Computed values

TaWC2 [P4/mmm], -1.2% (001) biaxial strain by SevenNet-l3i5 (machine-learned potential) => lowest optical phonon frequency at Γ (imaginary shown as negative) -85.35 cm⁻¹
TaW [Cmmm] by MACE-MPA-0 (machine-learned potential) => lowest optical phonon frequency at Γ (imaginary shown as negative) 129.6 cm⁻¹
CuAu-ordered GaAs0.5Sb0.5 by DFT (PBEsol) => lowest optical phonon frequency at Γ (imaginary shown as negative) 57.67 cm⁻¹
ordered Cd0.5Zn0.5S [P-4m2] by r2SCAN meta-GGA => lowest optical phonon frequency at Γ (imaginary shown as negative) 70.12 cm⁻¹, one-third of the trace of the high-frequency dielectric tensor 5.501, directionally averaged long-wavelength refractive index 2.345
SnCSi6 [P-42m] by DFT (PBE) => lowest optical phonon frequency at Γ (imaginary shown as negative) 82.52 cm⁻¹
ordered Cd0.75Hg0.25Se [P-43m] by Stillinger-Weber (force field) => lowest optical phonon frequency at Γ (imaginary shown as negative) 83.31 cm⁻¹
1T-platinum ditelluride by rev-vdW-DF2 => lowest optical phonon frequency at Γ (imaginary shown as negative) 101.2 cm⁻¹
aluminum orthotantalate (AlTaO4) [Cmmm], +1.8% shear, axes [100] and [001] by DFT (PBE) => lowest optical phonon frequency at Γ (imaginary shown as negative) 94.49 cm⁻¹
TiSiC2 [R3m] by DFT (PBEsol) => lowest optical phonon frequency at Γ (imaginary shown as negative) 164.7 cm⁻¹
aluminum monophosphide (AlP), 2D sheet by DFT-LDA => lowest optical phonon frequency at Γ (imaginary shown as negative) 44.01 cm⁻¹
ferroelectric sodium nitrite, +1.6% uniaxial strain parallel to [001] by BLYP+D3(BJ) => lowest optical phonon frequency at Γ (imaginary shown as negative) 147.0 cm⁻¹
Ta3C2 [R3m] by DFT (PBE) => lowest optical phonon frequency at Γ (imaginary shown as negative) 91.44 cm⁻¹
CuPt-ordered InP0.5As0.5, +1% (0001) biaxial strain by DFT (PBEsol) => lowest optical phonon frequency at Γ (imaginary shown as negative) 46.32 cm⁻¹
ordered PbSe0.5Te0.5 [R-3m] by PET-OMat-S (machine-learned potential) => lowest optical phonon frequency at Γ (imaginary shown as negative) 21.22 cm⁻¹
CoPt3Ge4 [Pm] by MACE-MPA-0 (machine-learned potential) => lowest optical phonon frequency at Γ (imaginary shown as negative) 53.82 cm⁻¹
HfLu [P-6m2], on the lattice of HfZr by MACE-MPA-0 (machine-learned potential) => lowest optical phonon frequency at Γ (imaginary shown as negative) 76.48 cm⁻¹